beta-Ga2O3 (010) (clean surface), surface Ga atom (bonded to 4 O; 0.3 Å below the adsorbate-free surface's top heavy atom) beside intact adsorbed hexafluoroacetylacetone (enol), coverage = 0.73/nm2 by PBEsol ΔSCF on r2SCAN+rVV10 geometries (remark: its lab check passed, but had no case like this; the surface is metastable, as it has a lower form; its calibration, in a metal, may not carry over; at best metastable, as a reacted form is lower; a bond of the surface opens) -> Ga 2p3/2 core-level binding energy (CLBE, from the surface's pre-adsorption vacuum level, aligned to one measured peak) 1123.34 eV
Ru(C2H5)Cl3···Zn(C2H5)Cl product complex formed by gas-phase ligand exchange between RuCl4 and Zn(C2H5)2, multiplicity = 1 by ωB97X-D3(BJ) -> ruthenium–carbon interatomic distance for the additional bond joining the reactants 2.34 Å, Mayer bond order of the additional Ru–C bond between the two reactants 0.27, ruthenium–hydrogen interatomic distance for the additional bond joining the reactants 1.87 Å, Mayer bond order of the additional Ru–H bond between the two reactants 0.25, r(Cl-Zn) for the shorter additional inter-reactant bond 2.49 Å, bond order (Mayer) of the shorter extra chlorine–zinc bond joining the two reactants 0.32
SiC (polytype 3C, space group F-43m, dopant Pb, Si-site dopant occupancy 3.12%, concentration 1.5×10²¹ cm⁻³), without spin-orbit coupling, periodic arrangement of neutral dopant atoms, undoped bulk r2SCAN cell dimensions by HSE06 on r2SCAN geometries (remark: not checked against measurements) -> CB velocity ratio (doped/undoped, corrected for zone folding, at the EF expected for 1 e⁻ per dopant) 0.98, retained spectral weight (unfolded conduction band, at the level for 1 electron/dopant) 93 %, Pb character of the conduction band at the Fermi level corresponding to one electron per dopant 2.3 %, replaced-atom character of the undoped conduction band at the energy corresponding to a filling of one electron per dopant 2.2 %
BAs (F-43m) with 3.12% of the As atoms replaced by Te (1.1×10²¹ cm⁻³), without spin-orbit coupling, periodic arrangement of neutral dopant atoms, undoped bulk r2SCAN cell dimensions by LAK on r2SCAN geometries (remark: not checked against measurements) -> EF − EC (undoped host with the same number of electrons in jellium) 0.292 eV
reaction Ir(C2H4)2(Cp)* → Ir(cyclo[CCHCHCHCH])(C2H4)2* + H* on Si-terminated IrSi(011) (axes b < a < c) by r2SCAN+rVV10//rev-vdW-DF2 (remark: this method puts whole depositions too far uphill; an adsorbate's ring lies on the surface, and has nearly left its metal) -> ΔE of reaction with adsorbates at infinite separation -0.95 eV
wurtzite GaN, Ga_i-B_Ga complex, charge 0, spin 1/2, about Cs symmetry, nucleus: N with 4 Ga at 1.92 to 1.96 Å, 3.92 Å from the atom with the most spin, mean of 2 alike by HSE06 -> ¹⁴N isotropic hyperfine coupling constant 10.5 MHz, nitrogen-14 anisotropic hyperfine parameter (A∥ − a)/2 1.77 MHz, CQ(¹⁴N) -0.56 MHz, ηQ 0.46, integrated spin magnetization in the atom's Voronoi volume 0.034 electrons, integrated s spin density inside the atomic PAW sphere 0.004 electrons
substrate-free Hf0.5Zr0.5O2 film 3 cation layers thick, cut parallel to the (101) plane of the tetragonal P42/nmc crystal, orientation referred to a 3.6 Å × 3.6 Å × 5.2 Å cell, cation planes alternately Hf and Zr, 4 surface O per 45 Å² on each face replaced with 2 F apiece by one-shot HSE06 on r2SCAN+rVV10 orbitals and geometries (remark: not checked against measurements; it may have no barrier to the lower form; only metastable; the k-mesh can miss a band edge) -> electron affinity from the bulk band edge for the surface with the higher vacuum level 5.14 eV, electron affinity measured from the bulk EC to the lower of the two surface vacuum levels 5.08 eV
clean m-ZrO2(-111), surface Zr atom (bonded to 5 O, and to Cl of the adsorbate; 1.0 Å below the adsorbate-free surface's top heavy atom; one of 2 alike) beside the adsorbed product of the step SiCl3* → SiCl2* + Cl* (earlier: Si2Cl6 dissociates at its bond to SiCl3; SiCl3 = trichlorosilyl), coverage = 0.75/nm2 by r2SCAN on r2SCAN+rVV10 geometries (remark: the product may have lower forms) -> ground-state partial charge on Zr from Bader analysis 2.63 e, Zr Bader charge (core-hole state, incl. hole charge) 2.67 e, range of initial-state Zr 3d5/2 core-level shifts among like atoms (max − min) 0.06 eV
CH3N(CH3)CH2C(CH3)O adsorbed on Al-terminated NiAl(100) by detailed balance with unit sticking on RPBE//rev-vdW-DF2 (remark: the same calculation in rev-vdW-DF2 missed its lab check on binding energies) -> log10 k_des (s⁻¹) at 200 °C 1.8, log10 k_des (s⁻¹) at 300 °C 5.0, log10 k_des (s⁻¹) at 400 °C 7.3
step TiBr4* + H* → TiBr3* + HBr* on the C54 TiSi2(131) surface terminated by Si/Ti (setting a < b < c) by harmonic transition-state theory on optB88-vdW//rev-vdW-DF2 (remark: the same calculation in rev-vdW-DF2 missed its lab check on barriers; the path's real top is probably higher; probably too high; only an estimate, as no saddle converged) -> log10 of the reverse rate constant in s⁻¹ at 300 °C, per site at unit coverages 9.0
germanium Ge-Ge bond oxidation (aqueous, oxidizer H2SO5, cluster model Ge(GeH3)(OH)2-GeH3), multi-step oxidation pathway, 3 extra explicit waters, 1 mol L⁻¹ pre-associated etchant by ωB97M-V/SMD//B3LYP-D4 (remark: this method missed its lab check; probably too high, as this functional overestimates saddles with a long O-O bond; ωB97M-V's barriers for Ge and SiGe are far above those from measured etch rates) -> Gibbs free energy barrier at 25 °C (largest rise from the reactants or any preceding minimum) 103.5 kJ/mol, base-10 logarithm of the per-bond Eyring rate in s⁻¹ at 25 °C and a pre-associated etchant concentration of 1 mol L⁻¹ -5.3
bare W(110), band of the up-and-down vibration of H bonded to three W (mixed with the in-plane vibration of H bonded to three W; one mode per cell) at the reacting site after the step EtSH → SEt* + H* (EtSH dissociates at a bond to H), 1.1 nm² cell by r2SCAN+rVV10 (remark: not checked against measurements; the product may have lower forms) -> IR intensity per cell with the field normal to the surface 0.1 km/mol
TiO2 (space group I41/amd), cleavage on the (001) plane, anatase structure, cut between atomic planes 1.58 Å apart, with O outermost on both sides by HSE06 on r2SCAN geometries (remark: not checked against measurements) -> work of cleavage into two relaxed (1×1) surfaces 2.18 J/m2
clean AlN(10-10) surface, reaction SiH2Cl2(g) → SiH2Cl* + Cl* (dissociative adsorption; SiH2Cl goes to the N atom and Cl to the Al atom) at two bonded surface atoms (bare Al and bare N), simulation cell of area 1.23 nm² by r2SCAN+rVV10 (remark: the path is probably at a poor site) -> ZPE(product) − ZPE(separated reactants) 0.05 eV
ferroelectric orthorhombic HfO2, Zr_Hf-Sc_Hf complex, 0 charge state, S = 1/2, symmetry close to C1 by r2SCAN on HSE06 geometries (remark: the electron may be partly the host's own) -> integrated spin density summed over all Hf sites -0.03 electrons, integrated spin density summed over all O sites 1.04 electrons, integrated spin density summed over all Sc sites -0.01 electrons, integrated spin density summed over all Zr sites 0.00 electrons
atomic Cl adsorbed on Si-terminated TaSi2(10-12) precovered with 17.7 Ta per nm², 1.53 nm² cell by rev-vdW-DF2 (remark: the surface itself rearranges; an adsorbed state may be short-lived; the layer has a lower arrangement that the search missed) -> net charge of the adsorbed species by Bader analysis -0.67 e, adsorption-induced work function change 0.03 eV, largest harmonic frequency of the adsorbed species 257 cm⁻¹
alpha-cristobalite SiO2 (101) surface carrying 4.9 × 10¹⁴ single silanols/cm², band of the antisymmetric C-H stretch of CH3 bonded to N (the lower in wavenumber of 2 such; 6 modes per cell) at the reacting site after the step Hf-O-H* + Hf(NMe2)4 → Hf-O-Hf(NMe2)3* + HNMe2 (earlier: HfCl4 binds at O-H and loses Cl as HCl, then H2O replaces the grafted group's Cl with OH, releasing HCl (three times)), simulation cell of 1.6 nm² by r2SCAN+rVV10 (remark: such values missed their lab check in r2SCAN+rVV10; the product may have lower forms) -> intensity-weighted centroid of the harmonic frequencies 2978 cm⁻¹, anharmonicity-corrected wavenumber (Morse model) 2848 cm⁻¹, harmonic frequency of the deuterated isotopologue (D replacing H) 2205 cm⁻¹
diamond cubic Si, Si_i-Au_Si complex, μ_tot(q = +1) = 0 μB, μ_tot(q = 0) = 1 μB by DD-r2SCAN (remark: it has rearranged away from the named sites; one charge is never the lowest (negative U); such values missed their lab check) -> vertical excitation energy from the defect level to the CBM, initial charge state 0 0.39 eV, Eem^vert (h⁺ capture, initial q = 0) 0.75 eV
corundum (Al2O3), Y_Al-Ge_Al complex, charge 0, spin 1/2, about C3 symmetry, nucleus: Y with 6 O at 2.07 to 2.27 Å, part of the defect, 2.98 Å from the atom with the most spin by HSE06 (remark: this charge is never the stable one; the isotropic part lacks core polarization) -> A_iso(⁸⁹Y) 1.88 MHz, ⁸⁹Y uniaxial hyperfine constant (A∥ − a_iso)/2 -0.10 MHz
amorphous phase of InGaZnO4 (3 K/ps quench), O atom (neighbours Ga at 1.90 Å (which has 4 O), Zn at 1.96 Å (4 O), Ga at 1.97 Å (4 O), Zn at 2.12 Å (5 O); 3.67 Å from the defect) at interstitial H (charge -1; as H on metal; nearest metals Zn at 1.6 Å, Ga at 1.7 Å, Zn at 3.0 Å, Ga at 3.2 Å and In at 3.3 Å) by LAK ΔSCF on r2SCAN geometries (remark: not checked against measurements; a learned potential made the glass; usually not the lowest form at this charge; without the cell's charged background, about 0.2 eV higher per unit of positive charge) -> O 1s XPS binding energy shift vs. the mean over O atoms in the defect-free film 0.16 eV
reaction WO2Cl2(g) + SiHCl3(g) → WO2(SiCl3)Cl(g) + HCl(g) by PW6B95-D3(BJ)//ωB97X-D3(BJ) (remark: not checked against measurements) -> ΔHr(T = 298 K) 119.7 kJ/mol
the reaction AlH3(N(CH3)3)* → AlH3* + N(CH3)3* on Al-terminated RuAl(100) precovered with 1.9 chd per nm², 1.61 nm² cell, chd: 1,3-cyclohexadiene by harmonic transition-state theory on r2SCAN+rVV10//rev-vdW-DF2 (remark: the same calculation in rev-vdW-DF2 missed its lab check on clean surfaces' barriers; only an estimate, as no saddle converged; may be too fast, as any rise to the separated fragments isn't counted) -> lg(k_fwd/s⁻¹) at 200 °C 2.6, lg(k_fwd/s⁻¹) at 300 °C 4.7, lg(k_fwd/s⁻¹) at 400 °C 6.1, decadic logarithm of the reactive sticking coefficient at 300 °C in the absence of blocking by the layer 0.0
C-type Y$_{2}$O$_{3}$, Mn substituting for Y, on the Y site with 6 O neighbours at a mean 2.28 Å, net spin 4 μB at charge 0 and 5 μB at charge -1 by HISS (remark: the host also self-traps holes; such values missed their lab check) -> spectral width of the emission at T = 0 K (h⁺ capture, initial q = -1) 0.54 eV
Sc in place of one Si atom 4.6 Å below the Si-terminated NiSi2(111) surface by rev-vdW-DF2 -> height of Sc relative to the top atomic plane of the clean surface -4.55 Å, distance of Sc from the ideal lattice position 0.07 Å, Sc–Ni NN distance 2.46 Å, Sc–Si NN distance 2.74 Å, q_Bader(Sc) 1.36 e, maximal displacement magnitude among host atoms 0.22 Å
diamond-cubic Ge (space group Fd-3m), V_Ge-V_Ge complex, μ_tot(q = -2) = 2 μB, μ_tot(q = -3) = 1 μB by DD-r2SCAN (remark: the spin is unsure; a lower electronic state was found; less sure for a partly filled level) -> mass-weighted structural difference ΔQ = (Σ mi ΔR_i²)^½ between charge states -2 and -3 2.00 amu^½ Å, peak atomic displacement for the -2/-3 charge-state pair 0.08 Å
Ir(111) surface with a 1/4 ML (2×2) oxygen overlayer in fcc hollow sites, Ga atom (bonded to 3 Cl, and to O of the surface) of intact adsorbed GaCl3, coverage = 0.98/nm2 by r2SCAN+rVV10 (remark: at best metastable, as a reacted form is lower) -> shortest Ga–Cl bond length 2.12 Å, longest Ga-Cl bond distance 2.30 Å, gallium–oxygen bond distance to the surface 1.90 Å, height h above the top non-H atom of the adsorbate-free slab 1.9 Å
the reaction Cu(P(CH3)3)(acac)* → Cu(CH3C(O)CHC(CH2)O)(P(CH3)3)* + H* on Al-terminated θ-CuAl2(001) precovered with 15.9 Al per nm², 1.83 nm² cell, acac: acetylacetonate by rev-vdW-DF2 (remark: this method missed its lab check on clean surfaces' barriers; an adsorbed state may be short-lived; the surface itself rearranges) -> forward barrier Ea,fwd, referenced to the adsorbed reactant 1.18 eV
a-In–Ga–Zn–O with cation ratio In:Ga:Zn = 3:2:1, In atom (bonded to 5 O at 2.07 to 2.32 Å), pristine, quenched model 6 by HSE06 on r2SCAN geometries (remark: such values missed their lab check, which had only other elements; a learned potential made the glass) -> ¹¹⁵In NMR quadrupolar coupling parameter C_Q 280 MHz
H interstitial near the HfO2–Ge(001) interface, 0.2 Å into the amorphous HfO2 from interface 1, the upper (001) face of Ge against HfO2, bonded to 1 O at charge +1, bonded to 1 O at charge -1, Fermi level at the VBM of Ge, against H2 molecules by HISS (remark: one site in one model; includes a wider rearrangement of the stack; its depth differs with its charge; not checked against measurements) -> defect formation energy in charge state +1 -1.37 eV
wurtzite ZnO with Na on 8.33% of the cation sites and compensating vacancies on 4.17% of the O sites, stress-free, one quasi-random Zn44Na4O46 cell by HSE06 (remark: the same calculation in r2SCAN+rVV10 missed its lab check) -> ε∞,⊥ 3.58, optical dielectric constant along the c-axis 3.64
periclase (MgO), V_Mg-N_O complex, charge 0, spin 1/2, about Cs symmetry, nucleus: N with 1 O at 1.42 Å and 3 Mg at 2.10 to 2.21 Å, part of the defect and with the most spin by DD-PBE0 on HSE06 geometries (remark: this charge is never the stable one) -> ¹⁴N isotropic hyperfine coupling constant 35.9 MHz, nitrogen-14 anisotropic hyperfine parameter (A∥ − a)/2 36.2 MHz, CQ(¹⁴N) -8.25 MHz, integrated spin magnetization in the atom's Voronoi volume 0.717 electrons
amorphous In-Ga oxide (In:Ga = 1:5), Ga atom (bonded to 4 O; 3.00 Å from the defect) at interstitial H (charge -1; as a hydroxyl; nearest metals Ga at 2.6 Å, Ga at 2.6 Å, Ga at 2.7 Å, Ga at 2.8 Å and Ga at 3.0 Å) by r2SCAN (remark: such values missed their lab check; a learned potential made the glass; metals trap two of the electrons, and in HSE06 such forms are almost never as stable as charge +1; includes a lasting rearrangement of the glass) -> gallium-71 quadrupolar coupling C_Q 14.4 MHz, asymmetry parameter η of the electric field gradient tensor 0.50